Computed values

Task: estimate the r2SCAN+U result for Ba3La2Ti3O12 (R3) (no spin).
Answer: calculated energy band gap 3.61 eV

Task: estimate the HSE06 hybrid DFT result for KNaNbO5Sm (P4/nmm).
Answer: V/N 14.8 Å^3/atom